DFT results

At the PBE+D3(BJ) level, orthorhombic ordered CuSe0.5Te0.5 (Pmm2) shows an electronic DOS in a window of about ±0.4 eV centered on the Fermi energy of 0.434 states/eV per atom.
According to r2SCAN+rVV10, fcc Au (remark: doubtful) has an electronic DOS in a window of about ±0.4 eV centered on the Fermi energy of 0.335 states/eV per atom.
According to RPBE, a Si_Pd^{0} center (site 2 of 3) in monoclinic PtPd5Si3 (Cm) (27 atoms/cell) has an electronic DOS in a window of about ±0.4 eV centered on the Fermi energy of 0.240 states/eV per atom.
According to optB86b-vdW, a Sb_Te center (next to 3 Mo) in hexagonal NbMoTe4 (P-6m2) (biaxial ε_∥ = +2.4% on (0001), 25% Sb) (remark: doubtful) has an electronic DOS in a window of about ±0.4 eV centered on the Fermi energy of 0.842 states/eV per atom.
According to r²SCAN, a V_Pt^{0} center (next to 6 Te) in trigonal PtSTe (P-3m1) (24 atoms/cell) has an electronic DOS in a window of about ±0.4 eV centered on the Fermi energy of 0.236 states/eV per atom.
According to GGA-PBE, a V_Sc^{0} center (8-fold site) in hexagonal Sc5Si3 (P6_3/mcm) (32 atoms/cell) has an electronic DOS in a window of about ±0.4 eV centered on the Fermi energy of 0.654 states/eV per atom.
At the GGA-PBE level, a Ga_Ge center (site 2 of 2) in trigonal Pt2Ge (P31m) (on 1 of 9 sublattice sites) shows an electronic DOS in a window of about ±0.4 eV centered on the Fermi energy of 0.277 states/eV per atom.
According to GGA-PBEsol, a Bi_Sn center (8-fold site) in rhombohedral Co3Sn2S2 (R-3m) (on 1 of 8 sublattice sites) has an electronic DOS in a window of about ±0.4 eV centered on the Fermi energy of 0.572 states/eV per atom, a spin polarization ratio near the Fermi energy of 10.68 %, a net magnetic moment of the simulation cell (spin only) of 3.512 μ_B and a max. atomic spin moment m_s of 0.309 μ_B.
According to revPBE, Pt substituting for Fe in bcc Fe (Im-3m) (1 in 32) has an electronic DOS in a window of about ±0.4 eV centered on the Fermi energy of 0.894 states/eV per atom, a spin polarization ratio near the Fermi energy of 16.79 %, a net magnetic moment of the simulation cell (spin only) of 72.3 μ_B and a max. atomic spin moment m_s of 2.380 μ_B.
According to GGA-PBE, TaC (I4/mmm) (under -1.6% of biaxial strain in the (001) plane) has an electronic DOS in a window of about ±0.4 eV centered on the Fermi energy of 0.308 states/eV per atom.
At the AM05 level, monoclinic TiAl2 (P2_1/m) shows an electronic DOS in a window of about ±0.4 eV centered on the Fermi energy of 0.680 states/eV per atom.
At the GGA-PBE level, Fe substituting for Al in PtCuAl4 (I422) (1 in 16) shows an electronic DOS in a window of about ±0.4 eV centered on the Fermi energy of 0.437 states/eV per atom, a spin polarization ratio near the Fermi energy of -12.53 %, a net magnetic moment of the simulation cell (spin only) of 2.545 μ_B and a max. atomic spin moment m_s of 2.595 μ_B.